At the r2SCAN+SOC level, the Zn_{Si} defect (site 2 of 4) in monoclinic Pt3Si4Ti in Pm, #6 (1 in 16) (remark: doubtful: it includes the strain energy of another functional's geometry) shows a substitution energy of 0.2 eV. At the GGA-PBEsol level, the neutral V_{Al} defect in fluorite-type platinum dialuminide in Fm-3m, #225 (48-atom cell) shows a mean outward displacement of first-shell atoms from the defect site of -0.012 Å and a maximum change in position of a host atom of 0.054 Å.